Calculated properties

GaN, Ru-on-Ga substitution, charge +2, spin 1/2, about Cs symmetry, nucleus: Ga with 4 N at 1.92 to 2.03 Å, 3.2 Å from the atom with the most spin, mean of 2 alike / PBEsol on HSE06 geometries (remark: the isotropic part lacks core polarization) / Fermi contact term for ⁶⁹Ga: 11.7 MHz / dipolar hyperfine coupling T(⁶⁹Ga) (A∥ = A_iso + 2T): 2.32 MHz
GaP, S–vacancy defect pair (S_P–Va_Ga), charge -1, spin 1/2, about Cs symmetry, nucleus: Ga with 4 P at 2.33 to 2.38 Å, 2.33 Å from the atom with the most spin, mean of 2 alike / PBEsol on HSE06 geometries (remark: the isotropic part lacks core polarization) / Fermi contact term for ⁶⁹Ga: -18.7 MHz / dipolar hyperfine coupling T(⁶⁹Ga) (A∥ = A_iso + 2T): 1.46 MHz
beta-Ga2O3, F–Mg defect pair (F_O–Mg_Ga), charge +1, spin 1/2, on the O site with 3 Ga at a mean 1.91 Å and the Ga site with 6 O at a mean 2.00 Å, about C1 symmetry, nucleus: Ga with 6 O at 1.93 to 2.11 Å, 2.11 Å from the atom with the most spin / DD-PBE0 on HSE06 geometries (remark: the isotropic part lacks core polarization) / Fermi contact term for ⁶⁹Ga: -38.0 MHz / dipolar hyperfine coupling T(⁶⁹Ga) (A∥ = A_iso + 2T): -0.35 MHz
GaAs, As–Ga defect pair (As_Ga–Ga_As), charge +1, spin 1/2, about Cs symmetry, nucleus: Ga with 3 Ga at 2.39 to 2.49 Å and 1 As at 2.52 Å, part of the defect and with the most spin / DFT-HSE06 (remark: probably depends on the cell's size; sensitive to the k-mesh; the isotropic part lacks core polarization) / Fermi contact term for ⁶⁹Ga: -95.7 MHz / dipolar hyperfine coupling T(⁶⁹Ga) (A∥ = A_iso + 2T): 79.3 MHz